{"compound": "gaseous Rh(allyl)2", "system": "name: bis(allyl)rhodium", "method": "binary-encounter-Bethe (BEB) theory on G0W0 levels//ωB97X-D3(BJ)", "remark": "not checked against measurements", "total electron impact ionisation cross-section at 8 eV [Å²]": 0.107, "total electron impact ionisation cross-section at 10 eV [Å²]": 1.11, "total electron impact ionisation cross-section at 12 eV [Å²]": 2.68, "total electron impact ionisation cross-section at 15 eV [Å²]": 5.59, "total electron impact ionisation cross-section at 20 eV [Å²]": 10.8, "total electron impact ionisation cross-section at 30 eV [Å²]": 17.9}
{"compound": "gaseous AlMe(OtBu)", "system": "name: (tert-butoxo)(methyl)aluminium", "method": "binary-encounter-Bethe (BEB) theory on G0W0 levels//ωB97X-D3(BJ)", "remark": "not checked against measurements", "total electron impact ionisation cross-section at 8 eV [Å²]": 0.108, "total electron impact ionisation cross-section at 10 eV [Å²]": 0.468, "total electron impact ionisation cross-section at 12 eV [Å²]": 1.13, "total electron impact ionisation cross-section at 15 eV [Å²]": 3.15, "total electron impact ionisation cross-section at 20 eV [Å²]": 7.76, "total electron impact ionisation cross-section at 30 eV [Å²]": 14.2}
{"compound": "gaseous CoCp(PF3)", "system": "name: (cyclopentadienyl)(trifluorophosphine)cobalt", "method": "binary-encounter-Bethe (BEB) theory on Hartree-Fock orbitals with an ωB97M-V threshold", "remark": "not checked against measurements", "total electron impact ionisation cross-section at 8 eV [Å²]": 0.0496, "total electron impact ionisation cross-section at 10 eV [Å²]": 0.577, "total electron impact ionisation cross-section at 12 eV [Å²]": 1.46, "total electron impact ionisation cross-section at 15 eV [Å²]": 2.71, "total electron impact ionisation cross-section at 20 eV [Å²]": 5.48, "total electron impact ionisation cross-section at 30 eV [Å²]": 10.9}
{"compound": "gaseous ZrMe3", "system": "name: trimethylzirconium", "method": "binary-encounter-Bethe (BEB) theory on G0W0 levels//ωB97X-D3(BJ)", "remark": "not checked against measurements", "total electron impact ionisation cross-section at 8 eV [Å²]": 0.299, "total electron impact ionisation cross-section at 10 eV [Å²]": 0.862, "total electron impact ionisation cross-section at 12 eV [Å²]": 2.07, "total electron impact ionisation cross-section at 15 eV [Å²]": 4.24, "total electron impact ionisation cross-section at 20 eV [Å²]": 8.06, "total electron impact ionisation cross-section at 30 eV [Å²]": 12.8}